Calculated properties

Task: estimate the PBEsol result for Cd5BeS3Te3 in Cm, no. 8 (biaxial ε_∥ = -1.2%, (001) plane).
Answer: mean electron effective mass 0.12 electron masses